DFT results

SrCuInSe3 (P21/m, No. 11), (010) slab, 4.0 Å thick film by r2SCAN -> electron affinity 3.41 eV